DFT results

Q: What does DFT-r2SCAN give for BaCaSb₂Sn (Cmc2₁, #36) (on the lattice of BaCaZnSb2)?
A: The average nearest-neighbor distance is 3.058 Å and the average distance from the Sn site to its 4 nearest neighbors is 3.047 Å.

Task: estimate the r²SCAN+rVV10 result for germanium monohydride (P-3m1, #164) (on the lattice of SiH).
Answer: average nearest-neighbor distance 1.530 Å and mean radius of the first coordination shell around the germanium site 1.530 Å

Task: estimate the DFT-r2SCAN result for Co₂Mo₂NiPt (P4/mmm, #123) (on the lattice of Fe2Co2PtNi).
Answer: average nearest-neighbor distance 2.454 Å and average distance from the Mo site to its 8 nearest neighbors 2.475 Å

Task: estimate the DFT-r2SCAN result for Mg₂Pt₃Zr (P4/mmm, #123) (on the lattice of Mg2TaPt3).
Answer: average nearest-neighbor distance 2.749 Å and average distance from the Zr site to its 12 nearest neighbors 2.882 Å